DFT results

crystal & system & functional & remark & result \\
\hline
Si-I & Bi$_{Si}$-H$_{i}$ pair, charge 0, atom: Bi with 4 Si at 2.64 to 2.90 Å, part of the defect & HSE06 ΔSCF on r2SCAN geometries & such values missed their lab check, which had only other elements; one k-point can split like atoms by about 0.3 eV; the frozen core may make Bi's shifts too large & Bi 4f BE shift referenced to the bismuth-on-silicon defect with charge +1 -0.80 eV \\
amorphous In-Ga-O with In:Ga = 1:2 & O atom (bonded to 2 In and 1 Ga; 3.23 Å from the defect) at an O vacancy (charge 0; the missing O was bonded to 4 In; nearest metals In at 1.9 Å, In at 2.1 Å, In at 2.2 Å, Ga at 3.3 Å and In at 3.6 Å) & HSE06 on r2SCAN geometries & such values missed their lab check; a learned potential made the glass & nuclear quadrupole coupling constant C_Q of ¹⁷O 5.40 MHz \\